Simulation summary

crystal & symmetry & case & method & remark & result \\
\hline
Zr2S3 & C2/m & (010) surface, 5.4 Å film & r²SCAN & - & near-Fermi-level density of states (DOS, window half-width ≈ 0.2 eV) 0.479 states/eV per atom \\
Ca2N2S & C2/c & (010) surface, 5.8 Å film & r²SCAN & - & CBM depth below vacuum 3.04 eV \\
orthorhombic SiS2 & - & substitutional Pb impurity at the Si site (Pb_Si), 6.25% Pb-doped & HSE06+D3 & - & calculated widest gap in the density of states around EF 2.613 eV; calculated ε(lowest unoccupied) − ε(highest occupied) 2.613 eV \\
Rb2MnCl5Br & I4mm & neutral Cl-on-Br antisite defect (Cl_Br), pure-element reservoirs, 36-atom supercell & r²SCAN & - & formation energy E_f -0.35 eV \\
Sc5GeSe3S2 & Cm & - & HSE12s & - & volume 21.1 Å³/atom \\
CaLa2CBi & P4/mmm & - & PBEsol & - & near-Fermi-level density of states (DOS, window half-width ≈ 0.4 eV) 0.550 states/eV per atom; shear modulus (VRH average) 39.97 GPa; modulus of elasticity (Hill average) 98.45 GPa; single-crystal elastic constant C11 128.9 GPa; single-crystal elastic constant C12 26.07 GPa; single-crystal elastic constant C13 31.69 GPa \\
CsLiMnTe2 & I-4m2 & neutral Mn-site vacancy (V_Mn), pure-element reservoirs, 45-atom supercell & r²SCAN & not the ground state & formation energy E_f 2.38 eV \\
Pt3CdO6 & Cmmm & Ag substituting for Cd, 1 in 4 & MS1 & doubtful & total spin magnetic moment of the cell 0.500 Bohr magnetons; largest local spin magnetic moment μ_spin 0.200 Bohr magnetons \\
MoAl4 & Cm & Bi substituting for Al (site 1 of 7), 8.33% Bi & BLYP & - & near-Fermi-level density of states (DOS, window half-width ≈ 0.4 eV) 0.313 states/eV per atom \\
GaAlNSb & Cc & (010) surface, 7.5 Å film & PBEsol & - & CBM depth below vacuum 3.93 eV \\
Ti2CoNiSi2 & Pmc21 & (010) surface, 6.9 Å film & r²SCAN & - & near-Fermi-level density of states (DOS, window half-width ≈ 0.2 eV) 0.824 states/eV per atom \\
RbIrPoO6 & P312 & - & r2SCAN+rVV10 & doubtful & hole conductivity effective mass (directional harmonic mean) 0.847 mₑ \\